Computed values

Formula	Case	Theory	Remark	Result
amorphous SiO2 with 4.1 OH per nm²	band of the symmetric Si-C stretch of CH3 bonded to Si (mixed with the motion of the slab's own bonds; one mode per cell) at the reacting site after the step O-H* + SiMe3(OEt) → O-SiMe3* + EtOH, 1.5 nm² cell	r²SCAN+rVV10	one small patch, and a learned potential made the glass; the product may have lower forms	average bond length for the stretching mode 1.856 Å; bond-parallel Cartesian force constant k∥ between the two bonded atoms 15.6 eV/Å²
Si(001)-2×1 surface without adsorbates	band of the Si-Si stretch of SiH2 bonded to Si (one mode per cell) at the reacting site after the step Si2H6(g) → Si2H5* + H* (at the two atoms of one dimer (bare Si and bare Si)), cell area 2.4 nm²	rev-vdW-DF2	the product may have lower forms	average bond length for the stretching mode 2.360 Å